First-principles data

HSE06@PBE run on PbMgO₃ [Pnma], at 5 GPa finished: computed smallest valence-to-conduction band gap at the same k-point = 1.811 eV
PBE+D3(BJ) run on SnTeO4 [Cmmm] finished: cell volume per atom = 13.9 Å³ per atom
DFT (r2SCAN) run on chalcopyrite CuGaS2 [I-42d] finished: computed energy gap = 1.26 eV; vs experiment: band gap = 2.53 eV
DFT (r2SCAN) run on AlGaZnSe₄ [I4̄], at 2 GPa finished: static dielectric constant = 8.9